{"formula": "orthorhombic Pd3Ag2Sb", "sg": "Cmmm, #65", "xc": "mBEEF", "density of states N(E) averaged over approximately EF ± 0.4 eV [states/eV per atom]": 0.392}
{"formula": "monoclinic NaAgCu2Zr2S6", "sg": "C2/m, #12", "case": "periodic 2/2 multilayer", "xc": "DFT (r2SCAN)", "volume per atom [Å3/atom]": 19.0}